First-principles data

We ran DFT-LDA on the (110) surface of BaAs3 (space group P21/c) (t_film = 9.9 Å) and found that its work function is 3.41 eV.
We ran r2SCAN meta-GGA on the (100) surface of Co3Ag2Al (space group C2/m) (t_film = 8.1 Å) and found that its work function is 4.17 eV.
We ran HSE06 hybrid DFT on the (11-20) surface of Zr3O (space group P6322) (t_film = 5.6 Å) and found that its work function is 3.04 eV.
When a (0001) slab of Rh2Ni3 (thickness ≈ 10 Å, indexed as {111} in the underlying cubic cell, Pt substituted for the outermost Ni) is calculated with HISS, the work function is 5.88 eV.
We ran DFT-LDA on a two-dimensional (2D) nanosheet of Nb2CSe2 and found that its work function is 5.34 eV.
When the (010) surface of MgSc3Zn (space group Cmcm) (t_film = 9.5 Å) is calculated with EV93, the work function is 2.93 eV.
When the (110) surface of TaCu2Al (space group P4mm) (t_film = 9.9 Å) is calculated with DFT-LDA, the work function is 4.60 eV.
We ran DFT (PBEsol) on a (110) slab of ZrAu2Ga (approximately 9 Å thick, with Cu on the outermost Au sites) and found that its work function is 4.44 eV.
We ran r2SCAN meta-GGA on a (0001) slab of Sc4Co2Au (ca. 14 Å thick, in the ordered crystal's own setting) and found that its work function is 2.72 eV.
We ran HSE06 hybrid DFT on the (110) surface of Y3Zn2Ga (space group P4/mmm) (t_film = 9.9 Å) and found that its work function is 3.64 eV.
We ran HSE06 hybrid DFT on the (100) surface of WRu4Al3 (space group I4/mmm) (t_film = 4.2 Å) and found that its work function is 4.68 eV.
When the (100) surface of LaNiGe3 (space group I4mm) (8.7 Å film) is calculated with r2SCAN meta-GGA, the work function is 3.78 eV.
When the (010) surface of Sr2IrAuIn4 (space group Amm2) (t_film = 9.0 Å) is calculated with HSE06 hybrid DFT, the work function is 3.46 eV.
We ran r2SCAN meta-GGA on the (100) surface of indium antimony telluride (In3SbTe2) (space group Immm) (t_film = 4.3 Å) (remark: doubtful) and found that its work function is 4.57 eV.
We ran HSE06 hybrid DFT on a (110) slab of Ba2ZnIn (approximately 14 Å thick, with Sr on the outermost Ba sites) and found that its work function is 2.92 eV.
When the (100) surface of BaZnAlSi2 (space group I-4m2) (t_film = 4.4 Å) is calculated with MS0, the work function is 3.25 eV.